First-principles data

* K2CuBr3 [#62], Se_Br defect (site 1 of 3), 1 out of 24: DFT (PBEsol) ΔE_sub 2.19 eV
* YLuCl2F4 [I4/mmm]: r2SCAN meta-GGA formation energy from the elements -3.77 eV per atom
* ordered CuIn0.5Al0.5Se2 [#121], Cd_In defect, 1 out of 4: r2SCAN meta-GGA cell parameter a 5.694 angstrom, c lattice constant 11.35 angstrom, average distance from the dopant site to its 4 nearest neighbors 2.632 angstrom, atomic volume change ΔΩ/Ω0 0.023 %
* Sr3Pd4Sb4 [#47], Sr_Sb^{0} defect (3-fold site), simulation box of 33 atoms: r²SCAN+SOC DOS near EF (about ±0.4 eV) 0.291 states/eV per atom
* Ru7Ir5 [P3m1], Co substituting for Ru (site 4 of 7), 14.3% Co: r²SCAN-L DOS near EF (about ±0.4 eV) 0.982 states/eV per atom, spin polarisation in the vicinity of the Fermi level 0.85 %, net μ_spin per cell 1.367 Bohr magnetons, largest atomic spin magnetic moment 1.395 Bohr magnetons
* ordered HfS1.5Te0.5 [#12]: HISS+SOC calculated electronic band gap 0.66 eV
* Mn2SnF6(11-20) surface [#162], t_film = 5.5 Å: HSE03 calculated electronic band gap 4.38 eV
* YPtNi [P-62m], (10-10) surface, 11.7 Å film: r2SCAN meta-GGA surface energy γ 1.70 J/m²
* URh2Ge2 [P4/nmm]: DFT (PBEsol) (remark: not the ground state) DOS near EF (about ±0.2 eV) 1.917 states/eV per atom, spin polarisation in the vicinity of the Fermi level 64.50 %, largest atomic spin magnetic moment 1.867 Bohr magnetons
* Y4Bi3 [#220], Sn_Bi defect, 1 out of 12: PET-MAD-S 1.6 (machine-learned potential) ΔE_sub -0.05 eV
* NbTi3O8 [#8], V_Ti^{0} defect (site 1 of 3), 36-site supercell, all Δμ = 0 relative to the elemental phases: r2SCAN meta-GGA ΔEf 7.06 eV
* ilmenite-type MgGeO3 [R-3], W substituting for Ge, 1 in 8: r²SCAN+D3(BJ)-ATM net μ_spin per cell 2 Bohr magnetons, largest atomic spin magnetic moment 1.042 Bohr magnetons
* CdZn2Te3(010) surface [#44], t_film = 6.6 Å: HISS conduction band minimum below the vacuum level 3.51 eV
* RuRhCo [I4mm]: WC calculated electronic band gap 0.00 eV
* Sc4Pd2Al [R-3m]: rev-vdW-DF2 DOS near EF (about ±0.2 eV) 0.876 states/eV per atom
* Cu5In(100) surface [#65], t_film = 3.8 Å: DFT (PBEsol) surface energy γ 1.42 J/m²
* Lu2GeSiO7 [#8], H_i^{0} defect, simulation box of 33 atoms: r2SCAN meta-GGA net μ_spin per cell 1 Bohr magnetons, largest atomic spin magnetic moment 0.181 Bohr magnetons
* Sc4AsS3(100) surface [#139], t_film = 10.4 Å: HSE06 hybrid DFT work function Φ 2.81 eV
* TiNbGe [P-62m], (10-10) surface, 5.9 Å film: MACE-MPA-0 (machine-learned potential) surface energy γ 2.14 J/m²
* Y3N2 [#166], V_Y^{0} defect (3-fold site), simulation box of 35 atoms: r2SCAN meta-GGA average nearest-neighbor outward relaxation at the defect site 0.202 angstrom, displacement d_max of the most displaced host atom 0.202 angstrom
* Mg2AgInS4 [#8]: HSEsol calculated electronic band gap 1.63 eV
* MgScAu2Si2 [P-6m2], (11-20) surface, 4.2 Å film: r²SCAN+SOC surface energy γ 1.38 J/m²
* Rh2PtIn [#123]: r2SCAN meta-GGA DOS near EF (about ±0.4 eV) 0.829 states/eV per atom
* Sr2TiPtO6(100) surface [#87], t_film = 8.2 Å: HISS calculated electronic band gap 2.27 eV
* Pb5Sn3S4Se4 [#25], Ga_Sn defect (site 3 of 3), 1 out of 6: DFT (PBEsol) ΔE_sub 0.50 eV
* Ag10Zn2AsP [I4/mmm]: DFT-LDA (remark: doubtful: it includes the strain energy of another functional's geometry) formation energy from the elements 0.11 eV per atom
* ZnS [#8], Ge_S defect (site 4 of 5), 1 out of 20: DFT (PBEsol) (remark: doubtful) ΔE_sub 3.89 eV
* Ag2Cu5(0001) surface [#166], t_film = 14.8 Å: vdW-DF-cx (remark: doubtful: it includes the strain energy of another functional's geometry) surface energy γ 1.24 J/m²
* Mn3Fe2Co6Ge [#44]: PET-OMat-S (machine-learned potential) formation energy from the elements -0.12 eV per atom
* ScCuIn [P-62m], (10-10) surface, 19.0 Å film: vdW-DF2 (remark: doubtful) DOS near EF (about ±0.2 eV) 0.623 states/eV per atom
* CrNi3S4 [#215]: HSE06 hybrid DFT (remark: doubtful) magnetic moment 0.25 μ_B/atom
* Ca2AuCuP2 [P-6m2]: OFR2 (remark: doubtful: the average over energy may be far from the value at the Fermi level itself, and can even change the other way) DOS near EF (about ±0.4 eV) 0.238 states/eV per atom